Calculated properties

NiSb2 (space group Pa-3), neutral B interstitial, 24-atom cell by DFT-LDA => density of states within about 0.4 eV of the Fermi level 0.398 states/eV per atom